Relaxed structures from a DFT study of these cases:
- an O vacancy with added S near the interface of HfO2/SiO2 on Si0.75Ge0.25(001) strained to Si
- an O vacancy near the interface of HfO2/SiO2 on Si0.75Ge0.25(001) strained to Si

They can include metastable forms and reference structures, such as a clean host or a free molecule. Learned potentials proposed many of the starting structures, and made any amorphous part.

A periodic cell (Ge22H4Hf33O129SSi100, charge -2), relaxed in r2SCAN:
289
Lattice="10.8885 0 0 0 10.8885 0 1.0626 -0.3853 38.1647" pbc="T T T"
O 2.846 2.773 0.071
O 8.32 8.139 0.121
Si 4.049 3.873 0.241
Si 9.48 9.28 0.221
Si 1.601 1.756 0.346
Si 2.006 7.073 0.313
Si 4.082 9.396 0.308
Si 7.211 6.991 0.425
Si 7.505 1.812 0.514
Si 9.145 3.572 0.516
Si 0.251 8.149 1.514
Ge 2.834 0.065 1.56
Si 8.521 0.061 1.65
Si 5.678 2.787 1.622
Si 3.075 5.518 1.652
Ge 5.599 8.188 1.657
Ge 0.076 2.759 1.785
Ge 8.306 5.398 1.754
Si 4.304 1.384 2.956
Ge 1.568 4.221 3.018
Si 9.819 6.796 2.977
Si 1.527 9.527 2.989
Ge 7.034 9.623 2.996
Si 4.342 6.809 3.131
Si 9.777 1.293 3.193
Si 6.916 4.098 3.154
Si 5.621 0.053 4.385
Ge 2.943 2.74 4.373
Si 8.354 2.716 4.428
Si 0.209 5.518 4.447
Si 2.922 8.205 4.378
Ge 8.419 8.162 4.365
Si 0.27 -0.043 4.479
Si 5.653 5.481 4.527
Si 1.598 1.367 5.816
Si 6.987 1.376 5.766
Si 4.27 4.109 5.804
Si 9.742 4.101 5.786
Si 7.049 6.834 5.834
Si 1.577 6.86 5.768
Si 9.76 9.522 5.794
Si 4.295 9.557 5.778
Ge 8.37 0.01 7.139
Si 2.981 0.05 7.164
Si 0.216 2.735 7.153
Ge 5.621 2.718 7.154
Ge 2.915 5.486 7.168
Si 8.421 5.482 7.163
Si 5.666 8.199 7.162
Ge 11.086 8.151 7.184
Si 9.754 1.374 8.528
Si 1.548 4.104 8.55
Ge 7.013 4.133 8.537
Si 4.333 6.823 8.545
Si 4.305 1.365 8.597
Si 9.734 6.795 8.6
Si 7.018 9.541 8.561
Ge 1.595 9.576 8.551
Si 5.701 0.022 9.933
Si 11.054 0.011 9.901
Ge 8.375 2.71 9.937
Si 2.96 2.792 9.893
Si 11.096 5.44 9.94
Si 5.642 5.475 9.932
Si 8.383 8.193 9.927
Ge 2.992 8.177 9.957
Si 1.568 1.394 11.137
Si 4.323 4.115 11.344
Si 9.715 4.109 11.299
Si 1.566 6.803 11.301
Si 7.005 6.834 11.266
Si 4.403 9.553 11.315
Si 9.718 9.555 11.339
Si 7.015 1.353 11.377
Ge 2.977 0.106 12.511
Ge 11.064 2.641 12.553
Si 5.671 2.733 12.741
Si 2.976 5.532 12.661
Ge 8.339 5.488 12.679
Si 11.113 8.177 12.659
Si 8.366 0.001 12.754
Ge 5.725 8.165 12.76
Ge 1.582 4.07 13.866
Si 1.672 9.57 13.874
Si 4.312 1.333 14.079
Si 9.782 1.294 14.088
Si 6.996 4.112 14.143
Si 9.764 6.841 14.065
Si 4.232 6.884 14.157
Ge 7.102 9.552 14.317
Si 2.646 2.496 15.218
Si 10.934 5.2 15.214
Si 0.574 0.13 15.313
Si 8.717 2.974 15.306
Si 3.317 8.757 15.328
Si 5.101 10.406 15.371
Si 5.694 5.624 15.455
Si 8.448 7.997 15.639
O 1.57 1.364 15.698
O 9.836 4.091 15.8
H 0.815 5.809 16.322
O 8.131 2.232 16.646
O 2.988 3.266 16.605
S 6.938 6.892 16.619
H 5.338 -0.07 16.786
O 4.906 5.111 16.808
O 2.58 8.618 16.826
O 11.315 10.235 16.762
O 9.247 8.297 17.071
Si 1.408 9.333 17.706
Si 2.509 3.34 18.137
O 6.371 3.435 18.132
O 10.059 5.958 18.139
Si 7.817 2.708 18.155
O 0.99 3.937 18.241
Si 5.204 4.544 18.285
Si 9.925 7.561 18.355
O 11.401 8.214 18.47
O 9.142 3.536 18.637
O 2.618 1.867 18.757
Si 10.446 4.517 18.791
O 3.722 4.165 18.86
O 2.104 10.213 18.876
O 7.531 1.444 19.097
O 5.855 5.516 19.42
Si 2.078 0.707 19.715
O 9.076 7.792 19.755
O 11.427 1.141 20.043
O 6.632 10.063 20.123
Si 7.517 0.522 20.407
O 10.67 4.746 20.368
O 9.095 0.188 20.661
Si 6.336 5.159 20.931
O 2.928 0.584 21.076
Si 10.371 0.978 21.227
O 7.786 4.512 21.219
Si 9.19 7.982 21.365
Hf 5.963 8.779 21.44
O 5.248 4.132 21.6
O 6.34 6.635 21.631
O 7.037 1.22 21.775
O 3.226 5.742 21.843
O 10.341 8.938 21.8
O 10.021 2.39 22.03
Hf 9.677 4.436 21.977
O 4.112 8.219 22.029
O 9.29 6.557 22.198
O 7.827 8.54 22.166
O 2.812 3.136 22.35
O 1.52 7.676 22.334
Si 3.862 4.348 22.367
O 11.033 0.265 22.525
Si 2.989 7.174 22.538
O 5.414 10.237 22.724
Hf 3.128 1.034 22.994
O 11.253 4.788 23.301
Hf 0.678 9.224 23.313
Hf 7.553 6.619 23.456
O 2.571 9.94 23.456
Hf 6.575 0.84 23.675
O 4.913 1.955 23.718
O 1.552 1.807 23.92
O 3.824 4.58 24.028
O 6.437 5.002 23.979
Hf 10.409 1.533 24.126
O 8.387 1.986 24.142
O 8.825 4.857 24.091
O 3.328 7.197 24.211
O 5.861 7.603 24.177
Hf 1.819 3.817 24.343
Hf 4.424 9.191 24.282
O 11.428 7.822 24.839
Hf 10.4 6.02 24.882
O 8.695 7.438 24.92
O 10.615 10.6 24.912
Hf 5.017 5.927 25.147
O 6.184 10.144 25.056
O 3.689 0.344 25.2
Hf 7.466 3.598 25.166
O 10.959 3.074 25.429
O 1.352 5.481 25.618
O 6.56 1.675 25.691
Hf 4.5 2.205 25.843
O 2.672 3.021 26.088
O 5.564 4.022 26.11
Hf 2.129 7.315 26.18
O 3.694 8.763 26.188
O 6.668 6.287 26.482
O 3.732 6.021 26.674
O 8.569 9.774 26.675
O 9.762 5.997 26.758
Hf 6.757 -0.239 26.917
Hf 8.271 7.599 26.922
O 1.429 0.774 27.028
O 1.259 9.121 27.032
Hf 10.487 10.41 26.96
O 7.973 3.762 27.056
Hf 3.009 10.479 27.052
O 9.901 1.449 27.202
Hf 0.915 2.712 27.321
O 4.699 0.898 27.503
O 6.492 8.803 27.723
Hf 6.484 4.922 28.043
O 1.912 6.898 28.235
O 9.957 7.957 28.16
O 7.251 1.138 28.349
O 10.362 3.92 28.362
Hf 8.848 2.5 28.529
O 2.204 3.801 28.495
O 4.864 3.718 28.653
Hf 3.366 5.469 28.661
O 8.002 6.179 28.701
Hf 9.933 5.864 28.894
O 5.204 6.405 29.009
O 2.744 9.719 29.028
O 10.592 10.334 29.047
Hf 0.814 8.516 29.137
Hf 5.568 1.89 29.33
O 0.899 1.873 29.52
Hf 5.753 8.333 29.546
O 7.272 3.477 29.553
O 5.39 10.486 29.81
O 3.704 1.508 30.041
O 11.031 6.948 30.273
O 9.25 1.884 30.43
Hf 2.338 2.973 30.362
O 7.365 8.208 30.536
O 2.877 5.125 30.55
Hf 10.876 0.495 30.747
Hf 3.588 10.364 30.672
O 9.514 4.663 30.902
O 4.388 8.475 31.051
O 0.899 9.364 31.053
O 5.828 2.511 31.389
Hf 7.9 3.245 31.543
O 1.931 0.858 31.761
O 1.034 3.686 31.819
Si 10.553 4.5 32.119
Si 7.691 8.41 32.103
O 3.484 3.383 32.232
O 7.056 4.934 32.232
Hf 11.144 7.872 32.304
O 9.859 0.104 32.442
O 2.371 7.214 32.422
O 9.152 7.851 32.372
O 7.442 9.959 32.475
Hf 2.489 5.184 32.622
Si 4.818 2.604 32.67
O 7.782 1.713 32.786
O 11.213 5.814 32.779
O 6.483 7.596 32.922
O 3.195 9.84 32.86
O 4.248 1.119 33.036
Si 8.385 0.255 33.086
Si 2.734 0.479 33.148
O 4.709 5.946 33.1
Hf 4.034 7.953 33.118
O 9.74 3.585 33.224
Si 6.359 5.941 33.252
O 5.426 3.32 34.006
O 11.177 8.724 34.095
O 1.912 0.784 34.467
O 2.427 5.194 34.583
O 8.242 0.069 34.708
O 7.171 5.839 34.664
Si 9.964 3.434 34.887
O 3.399 7.608 34.975
O 11.493 2.884 35.216
O 8.77 2.505 35.419
O 9.622 4.915 35.423
O 9.243 7.469 35.398
O 3.472 2.547 35.477
Si 5.1 2.801 35.54
Si 10.742 8.139 35.531
Si 1.943 1.961 35.597
Si 8.473 6.061 35.629
Si 2.426 6.445 35.61
Si 7.789 1.239 35.73
O 6.177 1.565 35.666
O 11.803 6.968 35.873
O 5.437 3.795 36.787
O 10.811 9.209 36.778
O 1.856 1.268 37.054
O 2.836 5.877 37.075
O 7.862 5.986 37.127
O 8.114 0.773 37.228
H 5.8 9.581 37.264
H 10.696 3.621 37.356
O 4.032 7.915 37.978

A periodic cell (Ge22H4Hf33O129SSi100), relaxed in r2SCAN:
289
Lattice="10.8885 0 0 0 10.8885 0 1.0626 -0.3853 38.1647" pbc="T T T"
O 2.849 2.73 0.085
O 8.317 8.102 0.138
Si 4.051 3.831 0.23
Si 9.479 9.241 0.21
Si 1.595 1.718 0.326
Si 2.001 7.027 0.293
Si 4.079 9.354 0.296
Si 7.207 6.949 0.409
Si 7.505 1.77 0.486
Si 9.147 3.536 0.494
Ge 2.827 0.022 1.546
Si 0.247 8.102 1.505
Si 8.512 0.017 1.64
Si 5.679 2.736 1.612
Si 3.067 5.471 1.643
Ge 5.592 8.14 1.648
Ge 8.303 5.353 1.738
Ge 0.07 2.713 1.773
Si 4.299 1.335 2.943
Ge 1.562 4.169 3.005
Si 9.812 6.749 2.967
Si 1.525 9.481 2.977
Ge 7.027 9.574 2.981
Si 6.92 4.047 3.139
Si 4.336 6.76 3.122
Si 9.769 1.25 3.183
Si 5.616 -0.002 4.382
Ge 2.937 2.693 4.365
Si 8.348 2.669 4.436
Si 0.204 5.463 4.441
Ge 8.408 8.116 4.358
Si 2.913 8.155 4.381
Si 5.652 5.418 4.523
Si 0.26 10.796 4.479
Si 1.596 1.319 5.81
Si 6.98 1.319 5.764
Si 9.74 4.049 5.788
Si 4.264 4.05 5.803
Si 1.567 6.805 5.768
Si 7.044 6.778 5.827
Si 4.291 9.502 5.778
Si 9.749 9.468 5.79
Ge 8.359 -0.05 7.147
Si 2.972 -0.007 7.178
Si 0.218 2.683 7.165
Ge 5.613 2.655 7.167
Ge 2.909 5.431 7.173
Si 8.415 5.426 7.178
Si 5.656 8.135 7.17
Ge 11.074 8.093 7.194
Si 9.75 1.315 8.528
Ge 7 4.075 8.543
Si 4.3 1.301 8.618
Si 1.551 4.05 8.561
Si 9.726 6.739 8.625
Si 4.311 6.771 8.563
Ge 1.585 9.513 8.559
Si 7.015 9.464 8.562
Si 11.047 -0.056 9.92
Si 2.954 2.741 9.92
Ge 8.368 2.652 9.934
Si 5.69 -0.085 9.952
Si 5.631 5.418 9.953
Si 11.109 5.387 9.973
Ge 2.964 8.121 9.995
Si 8.358 8.126 9.965
Si 1.567 1.33 11.147
Si 7.027 1.256 11.345
Si 9.713 4.041 11.293
Si 6.971 6.774 11.312
Si 4.315 4.07 11.374
Si 1.557 6.755 11.371
Si 4.391 9.46 11.368
Si 9.712 9.481 11.365
Ge 2.969 0.046 12.539
Ge 11.059 2.58 12.559
Si 5.679 2.615 12.688
Ge 8.327 5.41 12.681
Si 2.985 5.491 12.748
Si 11.072 8.115 12.742
Si 8.361 -0.066 12.783
Ge 5.689 8.056 12.877
Ge 1.545 4.026 13.872
Si 1.651 9.536 13.912
Si 7.106 3.878 14.047
Si 9.824 1.205 14.102
Si 4.311 1.297 14.084
Si 9.668 6.774 14.126
Ge 7.069 9.516 14.349
Si 4.153 6.841 14.352
Si 2.662 2.494 15.223
O 6.14 4.531 15.198
Si 10.91 5.158 15.238
Si 8.779 2.857 15.327
Si 0.613 0.124 15.351
Si 3.273 8.77 15.393
Si 5.088 10.395 15.419
Si 8.335 7.961 15.717
O 1.617 1.353 15.752
O 9.846 4.022 15.823
Si 5.392 5.713 16.026
H 0.82 5.786 16.312
O 3.054 3.34 16.561
O 8.1 2.212 16.667
H 5.33 -0.056 16.824
O 11.286 10.252 16.789
S 6.743 7.128 16.874
O 2.554 8.65 16.892
O 9.248 8.289 17.058
Si 1.382 9.384 17.763
O 6.358 3.606 18.023
Si 7.764 2.799 18.141
Si 2.532 3.437 18.097
O 10.069 5.992 18.121
O 0.988 3.973 18.181
Si 5.212 4.758 18.204
Si 9.913 7.587 18.373
O 11.371 8.275 18.527
O 9.124 3.584 18.604
O 3.707 4.369 18.741
O 2.689 1.986 18.765
Si 10.445 4.542 18.766
O 2.086 10.321 18.874
O 7.39 1.605 19.145
O 5.85 5.618 19.437
Si 2.104 0.823 19.706
O 9.043 7.809 19.756
O 0.578 1.288 20.043
O 6.645 10.14 20.124
O 10.683 4.761 20.34
Si 7.51 0.615 20.402
O 9.112 0.322 20.551
Si 6.339 5.228 20.932
O 2.96 0.652 21.057
Si 10.379 1.07 21.194
O 7.793 4.582 21.206
Si 9.185 8.035 21.361
Hf 5.976 8.85 21.438
O 5.255 4.188 21.587
O 6.348 6.701 21.643
O 7.076 1.25 21.815
O 3.231 5.799 21.814
O 10.34 9.002 21.754
O 10.013 2.456 22.034
Hf 9.684 4.5 21.959
O 4.13 8.276 22.039
O 9.301 6.618 22.204
O 7.832 8.606 22.172
O 2.824 3.187 22.339
Si 3.866 4.408 22.349
O 1.53 7.741 22.299
O 11.018 0.321 22.485
Si 2.993 7.227 22.519
O 5.387 10.311 22.727
Hf 3.139 1.078 22.973
O 11.264 4.843 23.283
Hf 0.676 9.275 23.28
O 2.568 9.995 23.445
Hf 7.556 6.665 23.456
Hf 6.564 0.883 23.695
O 4.894 2.002 23.75
O 1.564 1.848 23.891
O 3.819 4.647 24.004
O 6.449 5.042 23.965
Hf 10.413 1.577 24.101
O 8.836 4.896 24.079
O 8.39 2.022 24.157
O 3.325 7.246 24.194
O 5.864 7.644 24.19
Hf 1.824 3.865 24.319
Hf 4.426 9.222 24.268
O 11.437 7.862 24.808
O 10.616 -0.249 24.882
Hf 10.405 6.063 24.869
O 8.702 7.474 24.923
O 6.203 10.175 25.046
Hf 5.025 5.958 25.135
O 3.702 0.375 25.21
Hf 7.486 3.642 25.16
O 10.976 3.109 25.408
O 1.357 5.515 25.605
O 6.569 1.699 25.706
Hf 4.531 2.23 25.891
O 2.701 3.04 26.043
O 5.573 4.044 26.077
Hf 2.136 7.346 26.153
O 3.7 8.801 26.174
O 6.683 6.293 26.477
O 9.766 6.015 26.746
O 3.737 6.051 26.654
O 8.59 9.787 26.67
Hf 6.804 -0.228 26.91
Hf 8.281 7.603 26.923
Hf 10.507 10.444 26.934
O 1.443 0.798 26.997
O 1.264 9.142 27.017
O 7.98 3.776 27.055
Hf 3.007 10.495 27.055
O 9.911 1.475 27.184
Hf 0.921 2.736 27.298
O 4.681 0.899 27.508
O 6.483 8.831 27.708
Hf 6.492 4.929 28.04
O 1.922 6.92 28.216
O 9.956 7.956 28.169
O 7.256 1.146 28.345
O 10.375 3.933 28.349
Hf 8.862 2.514 28.527
O 2.226 3.805 28.464
O 4.891 3.666 28.588
Hf 3.354 5.49 28.635
O 8.006 6.185 28.697
Hf 9.937 5.872 28.895
O 5.204 6.396 28.994
O 2.755 9.734 29.016
O 10.604 10.349 29.02
Hf 0.814 8.526 29.126
Hf 5.587 1.889 29.356
O 0.91 1.881 29.497
Hf 5.753 8.334 29.538
O 7.282 3.482 29.555
O 5.398 10.489 29.81
O 3.716 1.514 30.046
Hf 2.346 2.979 30.343
O 11.049 6.949 30.264
O 9.263 1.891 30.421
O 2.895 5.121 30.525
O 7.365 8.199 30.521
Hf 10.886 0.501 30.731
Hf 3.595 10.367 30.668
O 9.522 4.671 30.89
O 4.39 8.473 31.038
O 0.901 9.369 31.036
O 5.839 2.509 31.39
Hf 7.916 3.248 31.544
O 1.933 0.86 31.75
O 1.044 3.695 31.798
Si 10.563 4.506 32.106
Si 7.694 8.407 32.088
O 3.491 3.386 32.217
O 7.061 4.932 32.225
Hf 11.147 7.874 32.291
O 9.867 0.096 32.421
O 2.377 7.217 32.41
O 9.156 7.85 32.358
O 7.445 9.958 32.449
Hf 2.499 5.188 32.602
Si 4.818 2.604 32.665
O 7.794 1.71 32.78
O 11.219 5.818 32.771
O 3.197 9.838 32.849
O 6.487 7.595 32.912
O 4.246 1.12 33.032
Si 8.394 0.247 33.064
Si 2.733 0.476 33.137
O 4.71 5.946 33.086
Hf 4.038 7.953 33.111
O 9.749 3.582 33.207
Si 6.359 5.941 33.24
O 5.425 3.315 34.003
O 11.182 8.711 34.092
O 1.91 0.774 34.457
O 2.428 5.177 34.564
O 8.252 0.051 34.687
O 7.168 5.833 34.655
Si 9.968 3.422 34.868
O 3.402 7.592 34.969
O 11.496 2.875 35.211
O 8.78 2.489 35.409
O 9.623 4.898 35.415
O 9.245 7.453 35.4
O 3.476 2.529 35.483
Si 5.103 2.781 35.528
Si 10.746 8.117 35.52
Si 1.943 1.95 35.583
Si 8.473 6.044 35.612
Si 2.428 6.424 35.591
Si 7.796 1.221 35.702
O 6.184 1.549 35.655
O 11.809 6.951 35.875
O 5.439 3.763 36.79
O 10.808 9.181 36.78
O 1.85 1.25 37.043
O 2.837 5.838 37.057
O 7.861 5.956 37.115
O 8.119 0.745 37.204
H 10.71 3.589 37.342
H 5.804 9.542 37.259
O 4.029 7.872 37.979

A periodic cell (Ge22H4Hf33O129SSi100, charge -1, net moment 1 μB), relaxed in r2SCAN:
289
Lattice="10.8885 0 0 0 10.8885 0 1.0626 -0.3853 38.1647" pbc="T T T"
O 2.847 2.771 0.069
O 8.319 8.137 0.119
Si 4.05 3.871 0.237
Si 9.479 9.279 0.216
Si 1.6 1.756 0.341
Si 2.005 7.07 0.309
Si 4.079 9.395 0.299
Si 7.21 6.989 0.419
Si 7.506 1.811 0.506
Si 9.147 3.575 0.505
Si 0.25 8.148 1.511
Ge 2.834 0.064 1.555
Si 8.52 0.059 1.647
Si 5.679 2.785 1.619
Si 3.075 5.515 1.649
Ge 5.597 8.188 1.649
Ge 8.308 5.397 1.748
Ge 0.076 2.761 1.779
Si 4.303 1.383 2.951
Ge 1.567 4.219 3.013
Si 9.818 6.796 2.974
Si 1.527 9.528 2.984
Ge 7.032 9.622 2.988
Si 6.919 4.098 3.149
Si 4.343 6.81 3.124
Si 9.775 1.296 3.188
Si 5.622 0.051 4.383
Ge 2.943 2.741 4.37
Si 8.355 2.718 4.43
Si 0.21 5.517 4.444
Si 2.922 8.205 4.377
Ge 8.416 8.165 4.361
Si 0.269 -0.041 4.477
Si 5.655 5.48 4.524
Si 1.597 1.37 5.812
Si 6.986 1.375 5.764
Si 4.269 4.11 5.801
Si 9.743 4.102 5.784
Si 7.049 6.836 5.831
Si 1.578 6.86 5.766
Si 9.758 9.524 5.79
Si 4.296 9.556 5.776
Ge 8.369 0.012 7.141
Si 2.98 0.05 7.164
Si 0.217 2.737 7.155
Ge 5.621 2.719 7.154
Ge 2.915 5.487 7.168
Si 8.421 5.483 7.164
Si 5.667 8.201 7.164
Ge 11.086 8.152 7.182
Si 9.753 1.377 8.529
Ge 7.012 4.133 8.537
Si 4.331 6.825 8.546
Ge 1.593 9.576 8.549
Si 4.304 1.367 8.596
Si 1.549 4.105 8.551
Si 9.734 6.798 8.599
Si 7.019 9.542 8.562
Si 5.701 0.025 9.937
Si 11.055 0.011 9.904
Ge 8.373 2.713 9.94
Si 2.958 2.793 9.897
Si 11.096 5.443 9.943
Si 5.643 5.475 9.935
Si 8.382 8.194 9.931
Ge 2.989 8.181 9.96
Si 1.568 1.396 11.14
Si 4.322 4.116 11.346
Si 9.714 4.111 11.301
Si 1.564 6.807 11.304
Si 7.004 6.836 11.27
Si 4.401 9.557 11.316
Si 9.717 9.555 11.342
Si 7.014 1.357 11.38
Ge 2.975 0.108 12.518
Ge 11.064 2.645 12.558
Si 5.671 2.736 12.749
Si 2.974 5.533 12.665
Ge 8.339 5.491 12.685
Si 11.112 8.179 12.665
Si 8.364 0.004 12.759
Ge 5.724 8.168 12.763
Ge 1.581 4.073 13.872
Si 1.671 9.572 13.879
Si 4.312 1.334 14.086
Si 9.781 1.298 14.091
Si 6.997 4.114 14.148
Si 9.763 6.845 14.072
Si 4.232 6.885 14.159
Ge 7.099 9.554 14.32
Si 2.644 2.498 15.224
Si 10.934 5.205 15.224
Si 0.573 0.133 15.317
Si 8.718 2.977 15.314
Si 3.316 8.755 15.333
Si 5.101 10.406 15.38
Si 5.694 5.627 15.46
Si 8.443 8.001 15.646
O 1.571 1.364 15.705
O 9.836 4.095 15.806
H 0.816 5.813 16.331
O 2.987 3.272 16.608
S 6.933 6.897 16.626
O 8.133 2.234 16.653
H 5.335 -0.069 16.796
O 4.903 5.113 16.81
O 2.578 8.617 16.83
O 11.311 10.234 16.763
O 9.242 8.305 17.075
Si 1.403 9.331 17.707
Si 2.506 3.347 18.139
O 6.369 3.439 18.137
O 10.05 5.965 18.141
Si 7.816 2.714 18.16
O 0.987 3.945 18.241
Si 5.201 4.547 18.287
Si 9.92 7.567 18.358
O 11.397 8.215 18.474
O 9.14 3.542 18.645
O 2.611 1.873 18.759
Si 10.444 4.525 18.79
O 3.721 4.168 18.865
O 2.098 10.214 18.874
O 7.534 1.452 19.106
O 5.853 5.523 19.42
Si 2.065 0.71 19.705
O 9.073 7.801 19.761
O 11.414 1.143 20.036
O 6.624 10.076 20.136
Si 7.508 0.536 20.417
O 10.673 4.756 20.368
O 9.082 0.198 20.692
Si 6.334 5.167 20.93
O 2.914 0.584 21.07
Si 10.37 0.985 21.231
O 7.785 4.524 21.226
Si 9.188 7.992 21.368
Hf 5.962 8.786 21.444
O 5.247 4.139 21.6
O 6.336 6.644 21.631
O 7.014 1.238 21.781
O 3.223 5.753 21.832
O 10.332 8.952 21.811
O 10.025 2.397 22.038
Hf 9.678 4.445 21.971
O 4.114 8.229 22.05
O 9.291 6.566 22.203
O 7.822 8.547 22.173
O 2.809 3.142 22.346
O 1.518 7.687 22.334
Si 3.857 4.358 22.357
O 11.051 0.277 22.523
Si 2.985 7.179 22.538
O 5.393 10.256 22.731
Hf 3.116 1.034 22.976
O 11.256 4.798 23.3
Hf 0.676 9.231 23.316
Hf 7.553 6.62 23.453
O 2.572 9.946 23.466
Hf 6.554 0.851 23.675
O 4.88 1.956 23.74
O 1.563 1.814 23.923
O 3.816 4.595 24.016
O 6.442 5.002 23.976
Hf 10.412 1.54 24.123
O 8.385 1.981 24.147
O 8.829 4.858 24.091
O 3.325 7.2 24.213
O 5.86 7.603 24.184
Hf 1.818 3.83 24.337
Hf 4.426 9.184 24.279
O 11.429 7.825 24.842
Hf 10.4 6.025 24.882
O 8.694 7.435 24.923
O 10.611 10.605 24.908
Hf 5.019 5.921 25.143
O 6.193 10.148 25.05
O 3.691 0.344 25.221
Hf 7.478 3.602 25.166
O 10.967 3.075 25.428
O 1.352 5.48 25.621
O 6.561 1.673 25.695
Hf 4.517 2.199 25.878
O 2.691 3.013 26.068
O 5.568 4.012 26.093
Hf 2.135 7.313 26.174
O 3.697 8.768 26.187
O 6.672 6.276 26.485
O 3.736 6.017 26.669
O 8.58 9.763 26.674
O 9.758 5.991 26.757
Hf 6.794 -0.244 26.91
Hf 8.276 7.582 26.925
O 1.435 0.771 27.017
O 1.265 9.119 27.032
Hf 10.498 10.412 26.958
O 7.975 3.755 27.059
Hf 3.004 10.471 27.062
O 9.903 1.445 27.2
Hf 0.919 2.71 27.32
O 4.68 0.888 27.511
O 6.474 8.817 27.716
Hf 6.489 4.914 28.047
O 1.924 6.898 28.233
O 9.959 7.944 28.165
O 7.248 1.134 28.346
O 10.368 3.915 28.358
Hf 8.855 2.496 28.535
O 2.217 3.79 28.484
O 4.882 3.674 28.619
Hf 3.363 5.467 28.656
O 8.003 6.174 28.702
Hf 9.934 5.856 28.903
O 5.206 6.389 29.007
O 2.754 9.717 29.029
O 10.597 10.329 29.041
Hf 0.816 8.509 29.14
Hf 5.579 1.878 29.36
O 0.904 1.866 29.511
Hf 5.75 8.328 29.547
O 7.28 3.471 29.56
O 5.395 10.487 29.822
O 3.709 1.505 30.05
O 11.043 6.937 30.27
O 9.257 1.878 30.429
Hf 2.339 2.967 30.362
O 2.887 5.11 30.542
O 7.365 8.204 30.527
Hf 10.881 0.488 30.748
Hf 3.591 10.361 30.681
O 9.52 4.664 30.894
O 4.388 8.469 31.046
O 0.901 9.358 31.049
O 5.832 2.506 31.394
Hf 7.91 3.243 31.554
O 1.93 0.854 31.76
O 1.036 3.684 31.813
Si 10.556 4.5 32.115
Si 7.693 8.403 32.097
O 3.484 3.377 32.231
O 7.057 4.929 32.229
Hf 11.147 7.868 32.309
O 9.862 0.095 32.438
O 2.376 7.209 32.418
O 9.155 7.842 32.36
O 7.446 9.951 32.469
Hf 2.495 5.18 32.623
Si 4.817 2.599 32.675
O 7.785 1.703 32.782
O 11.216 5.811 32.779
O 6.483 7.589 32.913
O 3.193 9.834 32.857
O 4.247 1.111 33.033
Si 8.389 0.246 33.084
Si 2.732 0.473 33.15
O 4.708 5.941 33.097
Hf 4.036 7.947 33.122
O 9.735 3.584 33.213
Si 6.359 5.935 33.25
O 5.427 3.315 34.005
O 11.177 8.722 34.093
O 1.91 0.779 34.466
O 2.426 5.19 34.581
O 8.243 0.062 34.705
O 7.17 5.837 34.66
Si 9.962 3.43 34.88
O 3.398 7.602 34.973
O 11.492 2.881 35.205
O 8.768 2.501 35.408
O 9.622 4.912 35.413
O 9.242 7.467 35.392
O 3.472 2.543 35.472
Si 5.1 2.796 35.539
Si 10.741 8.136 35.529
Si 1.942 1.96 35.593
Si 8.473 6.058 35.624
Si 2.424 6.439 35.609
Si 7.789 1.234 35.724
O 6.176 1.559 35.663
O 11.801 6.965 35.87
O 5.439 3.791 36.784
O 10.81 9.207 36.775
O 1.853 1.27 37.051
O 2.834 5.871 37.074
O 7.864 5.981 37.123
O 8.117 0.772 37.222
H 10.698 3.622 37.345
H 5.795 9.581 37.255
O 4.03 7.912 37.973
